Computed values

La2NiHfO6 (P4/mmm) was studied in DFT-PBEsol, where its lattice parameter a equals 3.988 Å, its lattice parameter c equals 7.913 Å, its crystal density equals 8.061 g/cm³ and its mean nearest-neighbour distance equals 2.096 Å.